Simulation summary

1. Al₄CuRh in P4/mmm: MACE-MPA-0 (machine-learned potential) lowest zone-centre optic mode frequency (negative when imaginary) 97.25 cm-1